Within r²SCAN with HSE06 band edges, In on Sn's site in Heusler Ru2TiSn (space group Fm-3m) (remark: Its formation energy is below zero at every Fermi level, so either the crystal takes up this defect in bulk, or a competing phase that would limit it isn't listed) is found to have a charge-state transition level (0/1−) referenced to the VBM of 0.00 eV and a charge-state transition level (0/1−) under the CBM of 0.67 eV.
Within r²SCAN+rVV10 with HSE06 band edges, selenium incorporated on the arsenic sublattice in orthorhombic Sr$_{3}$AlAs$_{3}$ (space group Cmce) (16g (0.16, 0.2, 0.62)) is found to have a charge-state transition level (1+/0) referenced to the VBM of 1.55 eV and a charge-state transition level (1+/0) under the CBM of 0.03 eV.
Beryllium incorporated on the aluminum sublattice in rhombohedral Al$_{2}$(CN$_{2}$)$_{3}$ (space group R$\bar{3}$c) was studied in hybrid DFT (HSE06) (remark: further charges may be stable), where its charge-state transition level (0/1−) referenced to the VBM equals 0.86 eV and its charge-state transition level (0/1−) under the CBM equals 3.32 eV.
Within DD-RSH-CAM, hydrogen in an interstitial position in cubic InAl$_{3}$As$_{4}$ (space group P$\bar{4}$3m) is found to have a charge-state transition level (1+/1−) referenced to the VBM of 1.16 eV and a charge-state transition level (1+/1−) under the CBM of 1.12 eV.